Computed values

aluminum fluoride (01-12)/nickel monosilicide (001) was studied in r²SCAN+rVV10 (remark: an idealized interface; this method failed its lab check), where its inverse interface capacitance (electronic response only) equals 0.9 m²/F and its clamped-ion EOT penalty equals 0.3 Å. magnesium fluoride (100)/nickel disilicide (110) was studied in r²SCAN+rVV10 (remark: an idealized interface; this method failed its lab check), where its inverse interface capacitance (electronic response only) equals 9.9 m²/F and its clamped-ion EOT penalty equals 3.4 Å. Cmc21 Si2N2O(100) on P4/mmm TiAl(101) was studied in r²SCAN+rVV10 (remark: an idealized interface; this method failed its lab check), where its inverse interface capacitance (electronic response only) equals -3.2 m²/F and its clamped-ion EOT penalty equals -1.1 Å. Within r²SCAN+rVV10, Zr3GeO8(101)/platinum(111) (remark: an idealized interface; this method failed its lab check) is found to have an inverse interface capacitance (electronic response only) of 1.0 m²/F and a clamped-ion EOT penalty of 0.3 Å. Within r²SCAN+rVV10, Fm-3m MgO(100) on Pm-3m NiAl(110) (remark: an idealized interface; this method failed its lab check) is found to have an inverse interface capacitance (electronic response only) of 0.5 m²/F and a clamped-ion EOT penalty of 0.2 Å. calcium hydroxide (0001)/rhodium(111) was studied in r²SCAN+rVV10 (remark: an idealized interface; this method failed its lab check), where its inverse interface capacitance (electronic response only) equals -0.8 m²/F and its clamped-ion EOT penalty equals -0.3 Å. trigonal lanthanum oxide (0001)/rhodium(111) was studied in r²SCAN+rVV10 (remark: an idealized interface; this method failed its lab check), where its inverse interface capacitance (electronic response only) equals -0.6 m²/F and its clamped-ion EOT penalty equals -0.2 Å. Within r²SCAN+rVV10, amorphous silica/silicon(111), slab 1 of 3 (remark: an idealized interface; not checked against measurements) is found to have an inverse interface capacitance (electronic response only) of 5.0 m²/F and a clamped-ion EOT penalty of 1.7 Å. Within r²SCAN+rVV10, triclinic HZO(101)/titanium aluminide (001), which rearranged (remark: an idealized interface; this method failed its lab check) is found to have an inverse interface capacitance (electronic response only) of -3.2 m²/F and a clamped-ion EOT penalty of -1.1 Å. Within r²SCAN+rVV10, Fd-3m MgAl2O4(100) on Fm-3m TiN(100) (remark: an idealized interface; this method failed its lab check) is found to have an inverse interface capacitance (electronic response only) of 1.5 m²/F and a clamped-ion EOT penalty of 0.5 Å. Within r²SCAN+rVV10, C2/c Nb2O5(100) on Fm-3m Ir(111) (remark: an idealized interface; this method failed its lab check) is found to have an inverse interface capacitance (electronic response only) of -1.1 m²/F and a clamped-ion EOT penalty of -0.4 Å. Within r²SCAN+rVV10, lanthanum oxybromide (001)/ruthenium dioxide (100) (remark: an idealized interface; this method failed its lab check) is found to have an inverse interface capacitance (electronic response only) of 12.0 m²/F and a clamped-ion EOT penalty of 4.1 Å. epitaxial SrTiO3 on Si(001), with 4 added O atoms was studied in r²SCAN+rVV10 (remark: an idealized interface; not checked against measurements), where its inverse interface capacitance (electronic response only) equals 12.0 m²/F and its clamped-ion EOT penalty equals 4.1 Å. Within r²SCAN+rVV10, aluminum fluoride (10-14)/rhodium(111) (remark: an idealized interface; this method failed its lab check) is found to have an inverse interface capacitance (electronic response only) of -0.3 m²/F and a clamped-ion EOT penalty of -0.1 Å. Within r²SCAN+rVV10, epitaxial SrTi0.25Zr0.75O3/germanium(001), with 0 added O atoms (remark: an idealized interface; not checked against measurements) is found to have an inverse interface capacitance (electronic response only) of 8.4 m²/F and a clamped-ion EOT penalty of 2.9 Å. lithium tantalate (11-20)/titanium nitride (100) was studied in r²SCAN+rVV10 (remark: an idealized interface; this method failed its lab check), where its inverse interface capacitance (electronic response only) equals -1.6 m²/F and its clamped-ion EOT penalty equals -0.6 Å.